formula; space group; case; theory; remark; result
Zn6S5Te; R3; P_{S} center (site 3 of 3), 1-in-20 replacement; HSE06; -; "theoretical largest gap near E_F 2.237 eV; theoretical gap between the highest occupied and lowest unoccupied levels 0.000 eV; maximum spin magnetic moment on a single atom 0.239 μB"
PtSi3P2; P1; Sb_{Si} center (site 3 of 6), 1-in-24 replacement; r²SCAN+SOC; doubtful: it includes the strain energy of another functional's geometry; ΔE_sub 1.98 eV
YGa4ScN6; C2/m; -; HSE06; -; "D_calc 6.457 g cm⁻³; average nearest-neighbor distance 2.102 angstrom; length of lattice vector a 5.474 angstrom; b 9.167 angstrom; c 5.468 angstrom; cell angle beta (conventional cell) 111.4 deg"
TaAu4; I4/mmm; (110) surface, 6.2 Å film; r²SCAN+D3(BJ); -; specific surface energy 1.84 J/m2